First-principles data

Q: What does r²SCAN give for NdSc(BO3)2 (space group R-3)?
A: The formation energy is -3.27 eV/atom.

Q: What does r²SCAN give for a (21-30)-oriented La6MoSb2 surface (space group P-62m, hexagonal)?
A: The surface energy is 0.74 J/m2.

Q: What does HSE06 give for CdB2O4 (space group I-4)?
A: The volume is 9.2 Å³/atom.

Q: What does r2SCAN+D4 give for GaGeS2 (space group P-3m1)?
A: The formation energy is -0.52 eV/atom.

Q: What does r2SCAN+rVV10 give for LiCuSiS3 (space group Cc, monoclinic)?
A: The volume is 18.1 Å³/atom.

Q: What does HSE06 give for NaB3As (space group P-3m1, trigonal)?
A: The theoretical least direct gap is 3.90 eV.

Task: estimate the HSE06 result for NaBaAl3N4 (space group P-1, triclinic).
Answer: volume 12.8 Å³/atom

Q: What does r²SCAN give for MgBe2(PO4)2 (space group P-3)?
A: The formation energy is -2.78 eV/atom.